HSE06 predicts that CsRb₂ZnCl₅ in I4/mcm, No. 140 has a calculated least direct gap of 5.76 eV and a calculated band gap with spin-orbit coupling of 5.74 eV.